* bare GaAs(111)A-(2×2), neutral Bi atom on As's site, 1.66 nm² cell: RPBE//r2SCAN+rVV10 (remark: r2SCAN+rVV10 missed its lab check) segregation energy from the sixth atomic layer to the second atomic layer (a fourfold site) (negative if favourable) -0.31 eV, segregation energy from the sixth atomic layer to the second atomic layer (a threefold site) (negative if favourable) -0.69 eV, segregation energy from the sixth atomic layer to the fourth atomic layer (negative if favourable) -0.12 eV